Computed values

When NaCaP [P-62m] is calculated with a fit to the RPA's screening (on r²SCAN's bands), the inverse screening radius is 1.17 Å⁻¹.
We ran r2SCAN on ZrNI [C2/c] and found that its ε_inf is 5.56.
We ran r²SCAN+rVV10 with independent particles and HSE06's gap, where absorption reaches 1 per μm on Rb₂ZnO₂ [I4/mmm] (remark: 0.92 eV above the gap) and found that its absorption onset (α = 1 μm⁻¹) is 4.36 eV.
We ran r²SCAN+rVV10 on CsSrI3 [Cmcm] and found that its ω_max(Γ) without LO-TO splitting is 137 cm⁻¹, its dS/dΩ of the strongest Raman line within 120–400 cm⁻¹ is 0.0 10⁻⁹ per cm and steradian and its Raman efficiency summed over all non-longitudinal modes between 120 and 400 cm⁻¹ is 0.0 10⁻⁹ per cm and steradian.